Within RPBE//rev-vdW-DF2, Al(CH3)3F(a) → Al(CH3)2F(a) + CH3(a), IrAl(110), Al/Ir termination (remark: no saddle was found on the path) is found to have a proposed-path barrier height above the adsorbed initial state of 0.03 eV. Within RPBE//rev-vdW-DF2, the reaction Ti(NH2)CpCl2* → Ti(HCl)Cp(NH)Cl* on N/Ti-terminated TiN(100) (remark: no saddle, and the path may rise further; the top lies below the separated reactants or products) is found to have a proposed-path barrier height above the adsorbed initial state of 2.23 eV. Within RPBE//rev-vdW-DF2, SiH4* dissociation to SiH3* + H* at the (10-11) surface of ruthenium (remark: a stray imaginary mode, so a lower structure may lie near; it probably has a faster way to split; no saddle was found on the path; further bonds break past the saddle) is found to have a proposed-path barrier height above the adsorbed initial state of 0.00 eV and an apparent barrier along the proposed path, referenced to the gas-phase reactant of -1.60 eV. Within r2SCAN+rVV10//rev-vdW-DF2, SiHBr2(ads) → SiHBr(ads) + Br(ads) on Si-terminated tetragonal WSi2(112) (remark: the same calculation in rev-vdW-DF2 missed its lab check; no saddle, as the path falls straight to the products; the top lies below the separated reactants or products) is found to have a proposed-path barrier height above the adsorbed initial state of -0.06 eV. the reaction Al(dmap)I2* → Al(dmap)I* + I* on Al/Ni-terminated NiAl(110) (dmap: 1-dimethylamino-2-propoxide) was studied in RPBE//rev-vdW-DF2 (remark: a bond is so stretched that an adsorbate may be little more than its pieces; the barrier may be far too high, as the path may not begin at the reactant's lowest pose; the path may not begin at the reactant's pose; no saddle was found on the path; the reactant is unbound in this method, so this means little), where its proposed-path barrier height above the adsorbed initial state equals 0.10 eV. Within RPBE//rev-vdW-DF2, the elementary step SiH2OH* → SiHOH* + H* on Si-terminated MoSi2(10-11) (hexagonal phase) (remark: the surface itself rearranges; no saddle was found on the path) is found to have a proposed-path barrier height above the adsorbed initial state of 0.03 eV. Within RPBE//rev-vdW-DF2, SiH3Br* dissociation to SiH3* + Br* at the (110) surface of molybdenum (remark: it probably has a faster way to split; no saddle, as the path falls straight to the products) is found to have a proposed-path barrier height above the adsorbed initial state of 0.24 eV and an apparent barrier along the proposed path, referenced to the gas-phase reactant of -1.60 eV. NO_ads → N_ads + O_ads on the (211) surface of iridium was studied in RPBE//rev-vdW-DF2 (remark: a much lower path may exist; no saddle was found on the path), where its proposed-path barrier height above the adsorbed initial state equals 1.60 eV. Within r2SCAN+rVV10//rev-vdW-DF2, the reaction Ni(CH3N(CH2)CH2CH2N(CH3)CH3)Cl2* → NiCl2* + CH3N(CH2)CH2CH2N(CH3)CH3* on Ni/Si-terminated NiSi(111) (remark: the same calculation in rev-vdW-DF2 missed its lab check; the barrier may be far too high, as the path may not begin at the reactant's lowest pose; no saddle, as the path falls straight to the products) is found to have a proposed-path barrier height above the adsorbed initial state of 0.39 eV. the reaction Zn(C2H5)(acac)* → Zn(acac)* + C2H5* on Ni(111) (acac: acetylacetonate) was studied in r2SCAN+rVV10//rev-vdW-DF2 (remark: the same calculation in rev-vdW-DF2 missed its lab check; no saddle, as the path falls straight to the products), where its proposed-path barrier height above the adsorbed initial state equals 0.42 eV and its apparent barrier along the proposed path, referenced to the gas-phase reactant equals -2.05 eV. Within r2SCAN+rVV10//rev-vdW-DF2, the reaction Ti(CH3C(CH2)CH3)F3* → TiF3* + CH3C(CH2)CH3* on Al-terminated Al3Ti(110) (remark: the same calculation in rev-vdW-DF2 missed its lab check; may include the slab's own magnetism; no saddle was found on the path) is found to have a proposed-path barrier height above the adsorbed initial state of 0.62 eV. the decomposition of SiClF* into SiF* and Cl* over Si/Ti-terminated TiSi2(131) in the C54 phase (lattice constants ordered a < b < c) was studied in optB88-vdW//rev-vdW-DF2 (remark: the same calculation in rev-vdW-DF2 missed its lab check; no saddle was found on the path), where its proposed-path barrier height above the adsorbed initial state equals 0.01 eV. Within optB88-vdW//rev-vdW-DF2, SiOCH(CH2N(CH3)2)(CH3)* + H* formation from SiHOCH(CH2N(CH3)2)(CH3)* on (100)-oriented, nickel-terminated δ-Ni2Si (axes chosen so that b < a < c) (remark: the same calculation in rev-vdW-DF2 missed its lab check; no saddle, as the path falls straight to the products) is found to have a proposed-path barrier height above the adsorbed initial state of 0.44 eV. Within optB88-vdW//rev-vdW-DF2, the elementary step Al(CH3)2Cl2* → Al(CH3)Cl2* + CH3* on Al-terminated γ-phase TiAl(110) (remark: the same calculation in rev-vdW-DF2 missed its lab check; no saddle was found on the path) is found to have a proposed-path barrier height above the adsorbed initial state of 0.64 eV. Within RPBE//rev-vdW-DF2, the reaction SiHI3* → SiI3* + H* on Cu(111) (remark: it probably has a faster way to split; no saddle was found on the path; further bonds break past the saddle; the reactant is unbound in this method, so this means little; the top lies below the separated reactants or products) is found to have a proposed-path barrier height above the adsorbed initial state of -0.24 eV. the reaction Ru(CH3NC(CH3)NCH2)(Me-amd)* → Ru(Me-amd)* + CH3NC(CH3)NCH2* on Ru/Si-terminated CsCl-type RuSi(110) (Me-amd: N,N'-dimethylacetamidinate) was studied in optB88-vdW//rev-vdW-DF2 (remark: the same calculation in rev-vdW-DF2 missed its lab check; no saddle, and the path may rise further), where its proposed-path barrier height above the adsorbed initial state equals 0.83 eV.